At the HSE06 level, the Cd(B) defect in cubic BAs (F-43m) shows a nearest-neighbour distance d_NN of Cd (neighbour: As), charge +1 of 2.35 Å, an off-center displacement of Cd (charge state +1) of 0.06 Å, a nearest-neighbour distance d_NN of Cd (neighbour: As), charge 0 of 2.35 Å and an off-center displacement of Cd (charge state 0) of 0.06 Å.